At the DFT (PBEsol) level, a (100)-oriented surface of In3NAs2 (No. 44) (film thickness 6.0 Å) shows a mean distance to the nearest neighbour of 2.295 Å, a distance between the film's outermost nuclei of 4.795 Å and a shortest distance between two atoms of 2.075 Å.
According to DFT (PBEsol), a (110)-oriented surface of NaBi (No. 123) (film thickness 12.0 Å) has a mean distance to the nearest neighbour of 3.323 Å, a distance between the film's outermost nuclei of 10.21 Å and a shortest distance between two atoms of 3.231 Å.
At the DFT (PBE) level, a (001)-oriented surface of Ni3Al4 (No. 12) (film thickness 9.1 Å) shows a mean distance to the nearest neighbour of 2.398 Å, a distance between the film's outermost nuclei of 7.479 Å and a shortest distance between two atoms of 2.359 Å.
At the DFT (PBE) level, a (101)-oriented surface of CuAl2-type AgIn2 (film thickness 8.9 Å) shows a mean distance to the nearest neighbour of 2.908 Å, a distance between the film's outermost nuclei of 7.505 Å and a shortest distance between two atoms of 2.853 Å.
At the DFT (PBEsol) level, the (11-20) surface of GaScN2 (R3m) (9.9 Å film) shows a mean distance to the nearest neighbour of 1.951 Å, a distance between the film's outermost nuclei of 8.498 Å and a shortest distance between two atoms of 1.857 Å.
At the DFT (PBEsol) level, a (111)-oriented film of Fe (about 10 Å thick, with ruthenium in place of the outermost iron) (remark: doubtful) shows a mean distance to the nearest neighbour of 2.406 Å, a height between the outermost atoms of 8.142 Å and a distance from a replaced site to the nearest atom of the rest of the film of 2.507 Å.
At the DFT (PBEsol) level, a (110)-oriented surface of PtNiSi2 (No. 99) (film thickness 6.9 Å) shows a mean distance to the nearest neighbour of 2.350 Å, a distance between the film's outermost nuclei of 4.726 Å and a shortest distance between two atoms of 2.301 Å.
According to PBE+D3(BJ), an atomically thin sheet of Hf2P3I3 (No. 6) (1 layer thick) has a mean distance to the nearest neighbour of 2.620 Å, a height between the outermost atoms of 6.509 Å, a lattice constant a of 3.814 Å and a lattice constant b of 5.854 Å.
According to DFT (PBE), a (001)-oriented surface of fcc Tc (film thickness 11.6 Å) has a mean distance to the nearest neighbour of 2.660 Å, a distance between the film's outermost nuclei of 9.427 Å and a shortest distance between two atoms of 2.630 Å.
According to DFT (PBEsol), the (010) surface of LiAuAsCl (Pmmn) (11.9 Å film) has a mean distance to the nearest neighbour of 2.456 Å, a distance between the film's outermost nuclei of 10.01 Å and a shortest distance between two atoms of 2.396 Å.
At the DFT (PBE) level, a (110)-oriented surface of cubic BAs (film thickness 5.1 Å) shows a mean distance to the nearest neighbour of 2.055 Å, a distance between the film's outermost nuclei of 3.804 Å and a shortest distance between two atoms of 2.041 Å.
According to DFT (PBEsol), a (100)-oriented surface of Pd2GeSi (No. 4) (film thickness 9.8 Å) has a mean distance to the nearest neighbour of 2.465 Å, a distance between the film's outermost nuclei of 8.497 Å and a shortest distance between two atoms of 2.391 Å.
At the DFT (PBE) level, a (11-20)-oriented surface of layered hexagonal AlN (film thickness 8.3 Å) shows a mean distance to the nearest neighbour of 1.891 Å, a distance between the film's outermost nuclei of 6.701 Å and a shortest distance between two atoms of 1.873 Å.
At the DFT (PBEsol) level, a (010)-oriented surface of WMo4 (No. 69) (film thickness 8.9 Å) shows a mean distance to the nearest neighbour of 2.649 Å, a distance between the film's outermost nuclei of 6.529 Å and a shortest distance between two atoms of 2.640 Å.
According to DFT (PBE), a (110)-oriented surface of full-Heusler NbFe2Al (film thickness 10.5 Å) (remark: doubtful) has a mean distance to the nearest neighbour of 2.502 Å, a distance between the film's outermost nuclei of 8.568 Å and a shortest distance between two atoms of 2.423 Å.
At the DFT (PBEsol) level, Al3In (No. 139) (remark: doubtful: the k-mesh, or the interpolation on it, may be too coarse) shows a mean distance to the nearest neighbour of 2.926 Å, a lattice constant a of 4.138 Å and a lattice constant c of 8.704 Å.